First-principles data

| formula | symmetry | theory | volume [Å³ per atom] |
|---|---|---|---|
| tetragonal Co3 Ni2 Pd1 | #123 | PET-OMat-S (machine-learned potential) | 11.7 |
| monoclinic Au1 Cu1 Pd3 | #15 | EAM (force field) | 14.7 |
| trigonal Ag3 Au1 Pt2 | #164 | PBEsol | 16.0 |
| orthorhombic Hf2 Mo1 Pt1 Si2 | #31 | r2SCAN | 16.3 |